First-principles data

According to HSE06, a vacancy of Si in Si2N2O (Cmc21) (charge +1, spin 1/2, about C1 symmetry, nucleus: N with 2 N at 1.29 to 1.31 Å, part of the defect, 2.8 Å from the atom with the most spin) (remark: the state is in doubt) has an a_iso(¹⁴N) of 0.96 MHz, a ¹⁴N anisotropic hyperfine constant b (A∥ = a + 2b) of 0.22 MHz, an e²Qq/h (¹⁴N) of -6.81 MHz, an EFG asymmetry parameter η of 0.33 and a local spin population from Voronoi analysis of 0.002 electrons.
According to HSE06, a Pt interstitial defect (Pt_i) in β-trisilicon tetranitride (charge +1, spin 1/2, about Ci symmetry, nucleus: N with 3 Si at 1.77 Å and 1 Pt at 2.40 Å, 2.4 Å from the atom with the most spin, mean of 4 alike) has an a_iso(¹⁴N) of 17.9 MHz, a ¹⁴N anisotropic hyperfine constant b (A∥ = a + 2b) of 4.11 MHz, an e²Qq/h (¹⁴N) of -0.93 MHz, an EFG asymmetry parameter η of 0.39, a local spin population from Voronoi analysis of 0.075 electrons and a local s-channel spin population (PAW-sphere projection) of 0.006 electrons.
At the HSE06 level, a defect pair of a native N interstitial and a native N interstitial (N_i–N_i) in alpha-gallium(III) nitride (charge +1, spin 1/2, about C1 symmetry, nucleus: N with 1 N at 1.39 Å and 3 Ga at 1.95 to 2.05 Å, 1.39 Å from the atom with the most spin) shows an a_iso(¹⁴N) of 5.20 MHz, a ¹⁴N anisotropic hyperfine constant b (A∥ = a + 2b) of 3.11 MHz, an e²Qq/h (¹⁴N) of 4.31 MHz, an EFG asymmetry parameter η of 0.06, a local spin population from Voronoi analysis of 0.052 electrons and a local s-channel spin population (PAW-sphere projection) of 0.002 electrons.
According to DD-PBE0 on HSE06 geometries, a P substitutional on Al (P_Al) in wurtzite aluminium nitride (P63mc) (charge +1, spin 1/2, about Cs symmetry, nucleus: N with 1 P at 1.75 Å and 3 Al at 1.93 to 1.96 Å, 1.75 Å from the atom with the most spin) (remark: this charge is never the stable one) has an a_iso(¹⁴N) of 49.5 MHz, a ¹⁴N anisotropic hyperfine constant b (A∥ = a + 2b) of 3.20 MHz, an e²Qq/h (¹⁴N) of 2.33 MHz and a local spin population from Voronoi analysis of 0.088 electrons.
According to r²SCAN on HSE06 geometries, a defect pair of a H interstitial defect and a B vacancy (H_i–V_B) in h-boron nitride (P63/mmc) (at the measured lattice, charge 0, spin 1, about C2v symmetry, nucleus: N with 3 B at 1.44 to 1.45 Å, 2.36 Å from the atom with the most spin, mean of 2 alike, the lower in isotropic coupling's size of 2 such) (remark: in a test radical the isotropic part was over 25% off the all-electron value) has an a_iso(¹⁴N) of 7.24 MHz and a ¹⁴N anisotropic hyperfine constant b (A∥ = a + 2b) of 1.65 MHz.